- Sr3Ga2P4 (space group Pnnm): r²SCAN+rVV10 shifted to the HSE06 gap calculated absorption onset energy minus bandgap 0.27 eV, direct absorption edge (α = 10 μm⁻¹) 2.84 eV, linear absorption coefficient (direct transitions, 589 nm) 5.1 per μm, ideal PCE at 0.5 μm absorber thickness (direct transitions only) 27.0 %
- TlBiP2S6 (space group P21): r²SCAN shifted to the HSE06 gap with spin–orbit coupling calculated absorption onset energy minus bandgap 0.22 eV, direct absorption edge (α = 10 μm⁻¹) 2.42 eV, linear absorption coefficient (direct transitions, 589 nm) 0.67 per μm, ideal PCE at 0.5 μm absorber thickness (direct transitions only) 17.9 %
- AgCu3S2 (space group Ibam): r²SCAN shifted to the HSE06 gap calculated absorption onset energy minus bandgap 0.65 eV, direct absorption edge (α = 10 μm⁻¹) 2.98 eV, linear absorption coefficient (direct transitions, 589 nm) 0.00 per μm, ideal PCE at 0.5 μm absorber thickness (direct transitions only) 10.0 %
- NaGe3P3 (space group Pmc21): r²SCAN shifted to the HSE06 gap calculated absorption onset energy minus bandgap 0.41 eV, direct absorption edge (α = 10 μm⁻¹) 2.87 eV, linear absorption coefficient (direct transitions, 589 nm) 0.25 per μm, ideal PCE at 0.5 μm absorber thickness (direct transitions only) 14.5 %